Computed values

formula; system; functional; remark; magnitude of the difference between its faces' vacuum levels [eV]
a free-standing (-101) film of 8 cation layers cut from monoclinic (P21/c) ZrO2; with 3 HCl taken up on each face per 35 Å² cell; PBEsol on r2SCAN+rVV10 geometries; "not checked against measurements; sensitive to the arrangement of H"; 0.01
freestanding (110)-oriented monoclinic HfO2 (P21/c) thin film with a thickness of 8 cation layers; after replacement of 3 O with 3 NH per 38 Å² on each of the two surfaces; PBEsol on r2SCAN+rVV10 geometries; "not checked against measurements; sensitive to the arrangement of H"; 0.01